First-principles data

## a-InGaZnO4 obtained at a quenching rate of 270 K ps⁻¹, O atom (bonded to 1 In, 1 Ga and 1 Zn; 2.79 Å from the defect) at an O vacancy holding two H (charge +2; as one H on metal and a hydroxyl; the missing O was bonded to 2 In and 2 Zn; nearest metals Zn at 1.7 Å, Zn at 1.9 Å, In at 2.9 Å, In at 3.4 Å and Ga at 3.5 Å)
HSE06 on r2SCAN geometries results
remark: such values missed their lab check; a learned potential made the glass; includes a lasting rearrangement of the glass
electric quadrupole coupling constant C_Q of the O-17 nucleus: 5.01 MHz